Simulation summary

SrBiO₅N (Cm), (041) surface plane by DFT (r2SCAN) (remark: perhaps lowered by a distortion) → surface energy per unit area 0.50 J/m²
AsTeSe₂ (P1) by vdW-DF3-opt2 → enthalpy of formation 0.02 eV atom⁻¹
nickel(II) sulfate (Cmcm), (112) surface plane by r2SCAN+U+rVV10 → semilocal IP 8.28 eV, electron affinity (semilocal DFT) 4.49 eV
K9Y3Si12O32F2 (P-1) by DFT (r2SCAN) → shear modulus of elasticity 34 GPa, Young's modulus E 86 GPa
Zn₂Ti₄N (Fd-3m) by DFT (r2SCAN) → K_0 156 GPa
CuMg2AlSe4 (Pmn21) by DFT (r2SCAN) → net spin moment 0.00 μ_B/atom
Ga₇Au₄Ca₃ (Immm) by DFT (r2SCAN) → net spin moment 0.00 μ_B/atom
InHg₂AgSe₄ (Cm) by r2SCAN+rVV10 → enthalpy of formation -0.34 eV atom⁻¹
SnTi₄O₁₀ (P-1) by DFT (r2SCAN) → optical dielectric constant 6.11, min. optical phonon freq. (Γ point) -97 1/cm, highest Γ-point phonon frequency including LO–TO splitting 809 1/cm
KTl2BSe3 (P21/m), (100) surface by r2SCAN+rVV10 → surface energy per unit area 0.26 J/m²
Cs2GeO2Se (P21/c) by r2SCAN+rVV10 → enthalpy of formation -1.66 eV atom⁻¹
MnMoO4 (P-1), (100) surface by r2SCAN+U → surface energy per unit area 0.26 J/m²
zinc-blende CdSe (F-43m) by r2SCAN+rVV10 → net spin moment 0.00 μ_B/atom
Ru₄Zr₂₀Sb₈H (P1), spin-unpolarized by DFT (r2SCAN) → enthalpy of formation -0.67 eV atom⁻¹
GaMnV₆ (R-3m), (10-14) surface plane by DFT (r2SCAN) → surface energy per unit area 2.29 J/m²
Na8Tl7Ni8FeF48 (P312), (0001) surface by DFT (r2SCAN) (remark: may be polar) → surface energy per unit area 0.48 J/m²
NiIr2O6 (P321) by DFT (r2SCAN) → max. atomic moment 1.02 μB, magnetization 0.22 T, magnitude of the spin polarisation P at the Fermi energy 19 %, energy by which FM order is favored over the best competing order -20 meV per magnetic atom
Cd3In2Se6 (P3m1) by r2SCAN+rVV10 → K_0 52 GPa
Pd₇MnGe₂ (I4/mmm), (103) surface plane by DFT (r2SCAN) → surface energy per unit area 1.36 J/m²
YPS (Pnma) by DFT (r2SCAN) → r2SCAN electronic dielectric constant 10.72
Ti₃C₂N (Immm), (010) surface plane by DFT (r2SCAN) → work function φ 3.69 eV
CuAg₃S₂ (I4₁/a) by DFT (r2SCAN) → average electron effective mass 0.45 m_0
La3SbO (Pm-3m) by r2SCAN+rVV10 → volumetric mass density 7.33 g/cm^3, signed distance to the hull of all other phases (positive above) 104 meV atom⁻¹, cohesive energy (E_coh) 5.47 eV atom⁻¹, DOS at E_F 0.97 per eV per atom
BaTe3 (P-421m) by hybrid DFT (HSE06) → net spin moment 0.00 μ_B/atom
NiSi₂P₃ (Imm2), (010) surface plane by DFT (r2SCAN) → r2SCAN-calculated energy of nondissociative adsorption of NH₃ -1.16 eV
potassium tetraamidozincate (P2₁/c) by hybrid DFT (HSE06) → calculated lowest direct bandgap 3.72 eV
ZrV2Se4 (C2/m) by r2SCAN+rVV10 → max. atomic moment 2.20 μB, magnetization 0.00 T, magnitude of the spin polarisation P at the Fermi energy 0.00 %, energy by which FM order is favored over the best competing order -129 meV per magnetic atom
Mg₂Cu₃SbO₆ (R-3c) by hybrid DFT (HSE06) → enthalpy of formation -1.61 eV atom⁻¹
MgLa₂O₄ (Cmce) by DFT (r2SCAN) → shear modulus of elasticity 78 GPa, Young's modulus E 195 GPa
gallium antimonide (P4/nmm) by r2SCAN+rVV10 → volumetric mass density 6.17 g/cm^3, signed distance to the hull of all other phases (positive above) 239 meV atom⁻¹, cohesive energy (E_coh) 2.88 eV atom⁻¹, DOS at E_F 0.27 per eV per atom [experiment: GaSb (F-43m): density = 5.6 g/cm³ (solid at its melting point), cohesive energy = 587 kJ/mol (heats of formation)]
Sn₄CaTe₅ (I4/mmm) by hybrid DFT (HSE06) → calculated band-gap energy 0.54 eV
Cd3BeS4 (Pmn21) by r2SCAN+rVV10 → average surface energy of the equilibrium crystal shape 0.65 J/m², largest {hkl} Wulff area fraction 24 %, flatness of the Wulff construction 1.02, E_f of a 5 nm nanoparticle -0.763 eV atom⁻¹